First-principles data

* Au2Na (No. 227), neutral missing Na atom (VNa), 24-atom supercell, Na-rich conditions: LDA energy of formation 1.66 eV